DFT results

Within HSE03, MgIrRuCoC (Pmmm, No. 47) (1 + 1 superlattice) is found to have a calculated band gap Eg of 0.0 eV. Within QSGW, K2BrCl (P4/mmm) (1 + 1 superlattice) is found to have a calculated band gap Eg of 8.5 eV. Within HSE, CuPtAl3 (P2/c, No. 13) (2 + 2 superlattice) is found to have a calculated band gap Eg of 0.0 eV. Within HSE12, a 2D slab of MgSnSi2O6 is found to have a calculated band gap Eg of 4.7 eV.